DFT results

MgB₄O₆(OH)₂ [P2] was studied in HSE06+D3, where its formation enthalpy equals -2.26 eV/atom. Within r2SCAN, Sc3CdN [Pm-3m] is found to have a formation enthalpy of -1.12 eV/atom.